DFT results

Zn3S2Te [I-4m2] by hybrid DFT (HSE06) -> cell volume per atom 22.7 Å³ per atom
NiCo₂Sn₂ [P3m1, No. 156] by HSE03 -> frequency of the lowest Γ-point optical mode (negative values denote imaginary frequencies) 81.46 cm^-1